Task: estimate the r²SCAN result for lithium hexafluorotitanate in P-31m (remark: doubtful).
Answer: hole effective mass (harmonic mean over directions) 2.148 mₑ

Q: What does r²SCAN give for CdS2Te2Zn3 in Amm2?
A: The hole effective mass (harmonic mean over directions) is 0.324 mₑ, the largest normal-mode wavenumber at the simulation cell's Brillouin-zone center is 276.3 cm⁻¹ and the mixing energy relative to CdZn3S4 and CdZn3Te4 in the Amm2 structure is 55.97 meV atom⁻¹.

Task: estimate the BEEF-vdW result for sodium potassium zinc sulfide (NaKZnS2) in P3m1.
Answer: hole effective mass (harmonic mean over directions) 2.206 mₑ

Task: estimate the TASK result for TlSbBr6 in C2/m (remark: doubtful).
Answer: hole effective mass (harmonic mean over directions) 1.069 mₑ

Q: What does r²SCAN give for Au2HgSSe3Si in Cm?
A: The hole effective mass (harmonic mean over directions) is 0.459 mₑ.

Task: estimate the r²SCAN result for Ca2AsF in Pmmn.
Answer: hole effective mass (harmonic mean over directions) 0.365 mₑ

Task: estimate the vdW-DF3-opt1 result for CsRb2K3TeS2Se3 in P1.
Answer: hole effective mass (harmonic mean over directions) 2.264 mₑ

Task: estimate the r²SCAN result for potassium rubidium gold phosphide (K3RbAu2P2) in Pm (remark: doubtful).
Answer: hole effective mass (harmonic mean over directions) 1.663 mₑ

Task: estimate the PBEsol result for beryllium cadmium zinc selenide (Be2CdZnSe4) in R3m.
Answer: hole effective mass (harmonic mean over directions) 0.412 mₑ, VRH shear modulus G 30.63 GPa, polycrystalline Young's modulus (Hill) 79.42 GPa, elastic constant C11 103.9 GPa and elastic constant C12 40.43 GPa

Q: What does PBEsol+D3(BJ) give for GeLi2Te4Zn in I-4?
A: The hole effective mass (harmonic mean over directions) is 0.312 mₑ.

Task: estimate the r²SCAN result for AlCdPSe in R3m.
Answer: hole effective mass (harmonic mean over directions) 0.345 mₑ

Q: What does TASK give for BeZnBr4 in I222 (remark: doubtful)?
A: The hole effective mass (harmonic mean over directions) is 3.784 mₑ.

Task: estimate the MVS result for K2LuTlI6 in R3.
Answer: hole effective mass (harmonic mean over directions) 1.528 mₑ

Q: What does LDA give for rubidium lithium thallium iodide (Rb2LiTlI4) in P2/m?
A: The hole effective mass (harmonic mean over directions) is 0.806 mₑ, the VRH shear modulus G is 7.65 GPa, the polycrystalline Young's modulus (Hill) is 20.14 GPa, the Poisson's ratio (Voigt–Reuss–Hill average) is 0.317 and the aggregate compressional wave velocity V_P is 2.430 km s⁻¹.

Task: estimate the SOGGA11 result for AsCa4NTe in Cmcm.
Answer: hole effective mass (harmonic mean over directions) 0.329 mₑ

Task: estimate the PBEsol result for HSbSrZn in P3m1.
Answer: hole effective mass (harmonic mean over directions) 0.601 mₑ, VRH shear modulus G 34.34 GPa, polycrystalline Young's modulus (Hill) 83.34 GPa, elastic constant C11 119.2 GPa and elastic constant C12 34.44 GPa

Q: What does AM05 give for CaY2TiO6 in R3 (remark: doubtful)?
A: The hole effective mass (harmonic mean over directions) is 2.363 mₑ.

Task: estimate the LDA result for potassium indium sulfide (KInS2) in P3m1.
Answer: hole effective mass (harmonic mean over directions) 0.871 mₑ

Task: estimate the HSE12 result for Cd3MgSe2Te2 in Amm2.
Answer: hole effective mass (harmonic mean over directions) 0.313 mₑ, VRH shear modulus G 15.67 GPa, polycrystalline Young's modulus (Hill) 42.11 GPa, Poisson's ratio (Voigt–Reuss–Hill average) 0.344, aggregate compressional wave velocity V_P 3.583 km s⁻¹ and shear sound speed (polycrystalline) 1.748 km s⁻¹

Q: What does optB88-vdW give for rubidium calcium lead oxide (Rb2CaPbO4) in P2/m?
A: The hole effective mass (harmonic mean over directions) is 1.497 mₑ.

Q: What does PBEsol give for sodium actinium lead selenide (NaAcPb2Se4) in I4/mmm?
A: The hole effective mass (harmonic mean over directions) is 0.131 mₑ, the VRH shear modulus G is 24.41 GPa, the polycrystalline Young's modulus (Hill) is 62.67 GPa, the elastic constant C11 is 126.1 GPa, the elastic constant C12 is 14.72 GPa and the elastic constant C13 is 14.51 GPa.

Q: What does r²SCAN give for AsPSiSr in I2_12_12_1?
A: The hole effective mass (harmonic mean over directions) is 0.363 mₑ, the largest normal-mode wavenumber at the simulation cell's Brillouin-zone center is 475.8 cm⁻¹ and the mixing energy relative to SrSiAs2 and SrSiP2 in the I-42d structure is 5.923 meV atom⁻¹.

Task: estimate the MS0 result for rubidium thallium oxide (RbTlO) in R3m.
Answer: hole effective mass (harmonic mean over directions) 2.155 mₑ

Q: What does TASK give for KNaIn2I4 in P2/m?
A: The hole effective mass (harmonic mean over directions) is 0.981 mₑ.